PBEsol, at 300 K with vibrations predicts that B2C6Sr (space group P6/mmm, #191) has a volume at 300 K with vibrations by PBEsol of 12.45 Å³ per atom.